Calculated properties

According to r2SCAN+D3(BJ), bismuth substituting for molybdenum (site 2 of 3) in Mo3WS7Te in #6 (1-in-12 replacement) (remark: doubtful: the moment doesn't fit the electron count, so bands are partly filled on this k-mesh) has a computed gap between the highest occupied and lowest unoccupied levels of 0.000 eV.
According to PBEsol, Sb substituting for Sn (site 1 of 2) in CsRbMgSn in Amm2 (1 in 8) has a computed gap between the highest occupied and lowest unoccupied levels of 0.000 eV.
At the SG4 level, antiperovskite InTi3N shows a computed gap between the highest occupied and lowest unoccupied levels of 0.000 eV.
At the HSE06 level, Cl substituting for O (2-fold site) in SrV3O7 in Pmmn (7.14% Cl) shows a computed gap between the highest occupied and lowest unoccupied levels of 3.096 eV.
At the CAM-B3LYP level, tin substituting for iodine (site 3 of 4) in AuKI4O12 in #1 (12.5% Sn doping) shows a computed gap between the highest occupied and lowest unoccupied levels of 4.220 eV, a net spin magnetisation per cell of 1 Bohr magnetons and a max. atomic spin moment m_s of 0.322 Bohr magnetons.
At the PBEsol level, rhodium substituting for zirconium in ZrO2 (zirconium dioxide) in #137 (1-in-16 replacement) shows a computed gap between the highest occupied and lowest unoccupied levels of 0.450 eV.
At the rVV10 level, P substituting for Se (site 2 of 3) in HfZrSSe3 in P2/m (1 in 12) shows a computed gap between the highest occupied and lowest unoccupied levels of 0.000 eV.
At the r2SCAN+rVV10 level, a neutral sulfur interstitial in TiHf3S2Se6 in #156 (48-site supercell) shows a computed gap between the highest occupied and lowest unoccupied levels of 0.000 eV.